Formula	Symmetry	Functional	E_f [eV/atom]
WNbCSn	P-6m2	MS-B86bl	-0.12